First-principles data

| Formula | Symmetry | System | Method | Remark | Result |
|---|---|---|---|---|---|
| V4Pd5 | I4/mmm | (001) surface, 7.4 Å film | r²SCAN | - | E_vac − EF 4.33 eV |
| monoclinic Zr2NiGe2(010) surface | C2/m | 7.9 Å thick | PET-OMat-S (machine-learned potential) | - | specific surface energy 1.91 J m⁻² |
| Pd9Ni2Te | P4/mmm | neutral Pd vacancy (site 4 of 4), 24-atom cell | GGA-PBEsol | - | average outward relaxation of the first-neighbor shell around the defect -0.038 Å; max. displacement of host atoms 0.153 Å |
| Ag3ZnIn3 | P63/mmc | (0001) surface, 6.7 Å film | HISS | doubtful: it includes the strain energy of another functional's geometry | specific surface energy 0.77 J m⁻² |
| tetragonal Sc4TiN5 | I4/mmm | neutral V_Sc (site 1 of 2), 50 atoms/cell | GGA-PBEsol | - | density of states N(E) averaged over approximately EF ± 0.4 eV 0.103 states/eV per atom |
| tetragonal MgIrSn | P4/nmm | - | r²SCAN | - | elastic stiffness constant C33 169.1 GPa; elastic stiffness constant C44 17.43 GPa; isotropic Poisson ratio (VRH) 0.320 |
| orthorhombic BiGaO3(010) surface | Pmc21 | 17.6 Å thick | GGA-PBEsol | - | electron affinity 3.76 eV |
| trigonal Li3CeSb2(10-10) surface | P-3m1 | 11.8 Å thick | HSE | - | calculated E_gap 0.48 eV |
| hexagonal Ni3In(0001) surface | P63/mmc | 8.3 Å thick | GGA-PBEsol | doubtful | net spin moment 0.23 Bohr magnetons per atom |
| tetragonal Pd2Te(001) surface | I4/mmm | 8.2 Å thick | vdW-DF3-opt2 | - | density of states N(E) averaged over approximately EF ± 0.2 eV 0.578 states/eV per atom |
| Cs2AuP | Cmcm | - | PET-OMat-S+D3(BJ) (machine-learned potential) | - | bulk elastic modulus 18 GPa |
| hexagonal SrHgPb(11-20) surface | P63mc | 7.5 Å thick | PET-OMat-S (machine-learned potential) | - | specific surface energy 0.48 J m⁻² |
| orthorhombic Zr3Ga5 | Cmcm | Hg_Ga (site 1 of 3), 1-in-20 replacement | HSE | - | density of states N(E) averaged over approximately EF ± 0.4 eV 0.313 states/eV per atom |
| In4GaP4Sb | Imm2 | (010) surface, 8.4 Å film | r²SCAN | - | ionization potential 4.77 eV |
| rhombohedral Ba2Sr2Ca3 | R-3m | La_Ca (next to 3 Ba, 1 Ca and 4 Sr), 1-in-12 replacement | GGA-PBEsol | - | density of states N(E) averaged over approximately EF ± 0.4 eV 1.438 states/eV per atom |
| orthorhombic MnFe2Co2 | Fmmm | - | GGA-PBEsol | - | density of states N(E) averaged over approximately EF ± 0.2 eV 1.382 states/eV per atom; spin polarization around the Fermi energy -18.51 %; largest local spin magnetic moment μ_spin 2.243 μ_B |